Calculated properties

Compound, Case, Functional, Remark, Mean F-Al ICOHP (added F bonded to 1 Al) [eV], Mean F-Al bond order ICOBI (added F bonded to 1 Al)
initially unpassivated AlN(10-10) with fluorine adsorbed to an areal density of 2.2 atoms/nm², lateral cell area of 0.93 nm², r²SCAN+rVV10, from a provisional projection, -7.75, 0.63